Task: estimate the DFT (PBEsol) result for NdAlSi2 (P-3m1).
Answer: magnetic moment 0.85 μ_B/atom